DFT results

crystal & symmetry & case & method & average volume per atom [Å3/atom] \\
\hline
CoPd3Ge2Si2 & Pm & at 3 GPa & PET-OMat-S (machine-learned potential) & 14.6 \\